According to r2SCAN+rVV10, LiZnN(110) on top of SnO$_{2}$(110) has an interface separation energy of 1.37 J/m2, a shortest film–substrate distance of 1.89 angstrom and an interface dipole potential of -2.01 eV.
According to r2SCAN+rVV10 with HSE06 band edges, the PdAs$_{2}$(100)/NiO(100) interface (remark: this method failed a lab check: a barrier's change between two metals on one substrate) has an electron barrier height of 3.22 eV and a hole barrier height of 1.41 eV.
According to r2SCAN, CdIn$_{2}$GeN$_{4}$ in I-42m has an electron effective mass in the lightest direction of 0.07 m0, a m*$_{e}$ along the heaviest axis of 0.08 m0, an interband spacing to the next-higher band at the electron band edge of 3.01 eV, a closest approach in energy of the next band to the lowest conduction band in the vicinity of the CBM of 2.93 eV, an absolute CBM offset between spin channels of 0.00 eV and a hole effective mass in the lightest direction of 0.70 m0.
At the r2SCAN+rVV10 level, TiC(100) on top of K$_{2}$SnCl$_{6}$(100) shows a shortest film–substrate distance of 2.76 angstrom and an interface dipole potential of 0.666 eV.
At the r2SCAN level, YSi on ZnSe(001) shows an interfacial energy σ of -1.14 J/m2.
At the r2SCAN+rVV10 level, TbAs(100) on top of RbDyS$_{2}$(0001) shows a shortest film–substrate distance of 3.67 angstrom and an interface dipole potential of 2.12 eV.
At the r2SCAN+rVV10 level, TiAl$_{3}$(001) on top of Cu$_{2}$GeS$_{3}$(010), lattice match 2 shows a shortest film–substrate distance of 2.35 angstrom and an interface dipole potential of -0.464 eV.
At the r2SCAN+rVV10 with HSE06 band edges level, YVO$_{4}$(100) with a Tl(0001) overlayer shows an electron barrier height of 0.252 eV.